bilayer-stepped 4H-SiC(0001), otherwise H-saturated, reaction SiH2Cl2(g) → SiH2Cl* + Cl* (dissociative adsorption; SiH2Cl goes to the C atom and Cl to the Si atom) at an atom of a step's edge and a top atom bonded to it (bare C and bare Si), surface cell area 2.62 nm² / r2SCAN+rVV10 / Si-C bond length of the newly formed bond in the product 1.91 angstrom / Cl-Si bond length of the newly formed bond in the product 2.08 angstrom